Computed values

[HSE] MgO (magnesium oxide), Ga–Sc defect pair (Ga_{Mg}–Sc_{Mg}), charge +1, spin 1/2, about C2v symmetry, nucleus: Mg with 6 O at 2.08 to 2.11 Å, 4.13 Å from the atom with the most spin, mean of 2 alike (remark: this charge is never the stable one): ²⁵Mg quadrupolar coupling constant CQ = 0.62 MHz, Voronoi spin population of the atom = 0.007 electrons, Ns↑ − Ns↓ in the atom's PAW sphere = 0.002 electrons, p contribution to the site's PAW-sphere spin magnetisation = 0.001 electrons